First-principles data

HSE06 ΔSCF on r2SCAN geometries predicts that a Ga atom (with a share of the trapped electrons; neighbours O at 1.85, 1.86 and 1.89 Å; nearest metal In at 2.53 Å; 3.61 Å from the defect) at interstitial H (charge -1; as a hydroxyl; nearest metals Ga at 2.5 Å, Ga at 2.7 Å, In at 2.7 Å, In at 2.7 Å and Zn at 2.8 Å) in amorphous In-Ga-Zn oxide (In:Ga:Zn = 1:4:1) (remark: not checked against measurements; a learned potential made the glass; metals trap two of the electrons, and in HSE06 such forms are almost never as stable as charge +1; includes a lasting rearrangement of the glass; without the cell's charged background, about 0.2 eV higher per unit of positive charge) has a core-level Ga 2p binding-energy shift (relative to its element's mean in the defect-free film) of -0.31 eV.
r2SCAN+rVV10 gives the band of the bend of OH bonded to Mo (mixed with the torsion of OH bonded to Mo; the lower in wavenumber of 2 such; one mode per cell) at the reacting site after the step O-MoCl3(OH)* + H2O → O-MoCl2(OH)2* + HCl (earlier: MoCl5 binds at O-H and loses Cl as HCl, then H2O replaces the grafted group's Cl with OH, releasing HCl) on alpha-cristobalite SiO2 (101) surface carrying 4.9 × 10¹⁴ single silanols/cm² (1.6 nm² cell) (remark: the product may have lower forms) a share of the named motion in the band of 72 %.
r2SCAN+rVV10 predicts that the reaction Si-Si + HBr → Si-Br + H-Si of one molecule with one Si-Si bond in amorphous hydrogenated silicon carbide (a-SiC:H) containing 42 at.% hydrogen (Si40C44H60 model) (at one 2.39 Å bond picked for a low transition state, for a low product and as typical, with the attacked Si bonded to 2 C and 2 Si, and the leaving Si to 1 H, 2 C and 1 Si at angles of 98°, 116° and 116° to the bond) (remark: the glass is a bond-switching model) has a zero-point correction to the energy of the molecule beside the bond before it reacts (relative to the free gas and the empty glass) of 0.05 eV, a zero-point correction to the transition-state energy (relative to the free gas and the empty glass) of -0.03 eV and a zero-point correction to the reaction energy (from the free gas and the empty glass) of 0.11 eV.
HSE06 predicts that the C_O–F_O center in ferroelectric orthorhombic hafnium dioxide (charge 0, spin 1/2, on the O site with 3 Hf at a mean 2.10 Å and the O site with 4 Hf at a mean 2.18 Å, about C1 symmetry, nucleus: O with 3 Hf at 2.07 to 2.12 Å, 4.27 Å from the atom with the most spin) (remark: this charge is never the stable one; the electron may be partly the host's own) has a net p spin on the atom (in its PAW sphere) of 0.015 electrons.
HSE06 predicts that the B_Si–Ge_Si center in 4H-silicon carbide (4H polytype, charge 0, spin 1/2, on the hexagonal site of Si and the hexagonal site of Si, about C1 symmetry, nucleus: Si with 4 C at 1.86 to 1.89 Å, 1.86 Å from the atom with the most spin, the lower in isotropic coupling's size of 2 such) (remark: the isotropic part lacks core polarization) has a principal ²⁹Si hyperfine value (smallest in size) of 25.0 MHz, a principal ²⁹Si hyperfine value (middle in size) of 25.2 MHz and a principal ²⁹Si hyperfine value (largest in size) of 26.9 MHz.
LAK on r2SCAN geometries gives an O atom (bonded to 3 In and 1 Zn; 2.94 Å from the defect) at an O vacancy with one H 2.0 Å away (charge -1; as H on metal; the missing O was bonded to 3 In and 1 Ga; the metals nearest to the vacant site are Ga at 1.8 Å, In at 1.8 Å, In at 2.2 Å, In at 2.4 Å and Ga at 3.8 Å) in amorphous In-Ga-Zn oxide (In:Ga:Zn = 3:2:1) (remark: such values missed their lab check; a learned potential made the glass; it may ionize in a larger cell; metals trap two of the electrons, and in HSE06 such forms are almost never as stable as charge +1) a quadrupole coupling C_Q of ¹⁷O of 3.55 MHz.
r2SCAN+rVV10 gives a surface Ti atom (bonded to H and 9 Ti; 0.1 Å below the adsorbate-free surface's top heavy atom; one of 2 alike) beside reacted SiMe3(NMe2) (split into C5H14NSi (on Ti) and H (on Ti)) on bare Ti(0001) (coverage 0.84 per nm²) (remark: other products may be lower) a bond length Ti-H of 1.98 Å, a shortest bond length Ti-Ti of 2.72 Å and a longest bond length Ti-Ti of 2.99 Å.
rev-vdW-DF2 gives SiH3SiH2 adsorbed on Ru(0001) precovered with 11.8 F per nm² (1.02 nm² cell) (remark: this method missed its lab check on clean surfaces; an adsorbed state may be short-lived; an adsorbate has partly split) a change in adsorption energy from the clean surface (positive if weaker) of 3.16 eV.
optB88-vdW//rev-vdW-DF2 predicts that the surface reaction CHNC(CH3)NCH_ads → CHNC(CH3)NC_ads + H_ads on RuAl(110), Al/Ru termination (remark: the same calculation in rev-vdW-DF2 missed its lab check) has an activation barrier from the adsorbed reactant of 0.33 eV.
r2SCAN on r2SCAN+rVV10 geometries gives a C atom (in a molecule with no bond to the surface; bonded to O and Co; one of 2 alike) of intact adsorbed CoCp(CO)2 on amorphous InGaZnO4 with 6.9 OH per nm² (coverage 0.86 per nm²) (remark: one small patch, and a learned potential made the glass; the surface is metastable, as it has a lower form) a Bader charge of C (ground state) of 0.98 e.
ωB97X-D3(BJ) gives gaseous YEt2(NH2)⁻ (doublet, rearranged, anion of: amidodiethylyttrium) a zero-point energy of 4.017 eV.
r2SCAN-D4/SMD//B3LYP-D4 gives the Sn–O bond-breaking reaction between HF2⁻ and SnF3-OSi(OH)3 (tin silicate in the cluster approximation) under aqueous conditions (3 further explicit waters, etchant at 1 mol/L, a path on which the metal first binds the new group) (remark: this method missed its lab check; the metal has fewer neighbors than in many solids, so may react far more easily than its film; the metal may hold too few waters; ωB97M-V's barriers on metals are below measured ones; forms with a further bridge, which can be much lower, were left out) a Gibbs energy barrier at 25 °C (largest rise from the reactants or any minimum reached first) of 54.8 kJ/mol and a log10 of the Eyring rate per bond in s⁻¹ (25 °C, 1 mol/L of etchant) of 3.2.
r2SCAN-D4/SMD//B3LYP-D4 gives the aqueous oxidation of the Si-P bond of SiH2(OH)-PH2 (a cluster model of phosphorus-doped silicon) by ClO⁻ (3 further explicit waters, etchant at 1 mol/L, an alternative to the lowest path found, one-step oxidation) (remark: this method missed its lab check; only the oxidant's O transfer was searched, and its Cl transfer may be much faster) a Gibbs energy barrier at 25 °C (largest rise from the reactants or any minimum reached first) of 19.1 kJ/mol.
r2SCAN on HSE06 geometries gives the Fe_Ga–S_O center in beta-gallia in No. 12 (charge +2, spin 5/2, on the O site with 3 Ga at a mean 1.91 Å and the Ga site with 6 O at a mean 2.00 Å, about C1 symmetry, nucleus: O with 3 Ga at 1.88 to 2.13 Å and 1 Fe at 2.02 Å, 2.02 Å from the atom with the most spin) a quadrupole coupling eQVzz/h of ¹⁷O of -2.69 MHz and a net spin on the atom (in its Voronoi cell) of 0.108 electrons.
rev-vdW-DF2//r2SCAN+rVV10 predicts that the reaction Cu* + NbCl5(g) → [1 Nb in Cu's place, with 4 Cl adsorbed]* + CuCl(g) at a top Cu atom (originally bonded to 1 O) on adsorbate-free Cu2O(111) (1.24 nm² cell) (remark: not checked against measurements; a state may be metastable; another spin state is close in energy; its electronic state is in doubt) has a reaction energy of the conversion of -2.19 eV.
r2SCAN+rVV10 gives a short-circuited Ta(110)/Hf0.5Zr0.5O2(001)/Ta(110) capacitor with a polar Pca2_1 film (8 cation planes thick, ordered alloy, bcc Ta strained to fit the film, abrupt single-domain model, polarization counted from cubic fluorite, polarized from bottom to top, with one O moved from the film's outermost layer into the electrode at the top interface, one per 79 Å², neutral cell, planes counted from the interface that the polarization points away from) (remark: not checked against measurements) a defect-induced band shift relative to the Fermi level in cation plane 7 of -0.09 eV and a defect-induced band shift relative to the Fermi level in cation plane 8 of 0.07 eV.